Simulation summary

Crystal	Symmetry	Case	Method	Cell volume per atom [Å3/atom]
trigonal Cu₂Co₃	No. 164	+2.4% uniaxial strain parallel to [0001]	MACE-MPA-0 (machine-learned potential)	11.5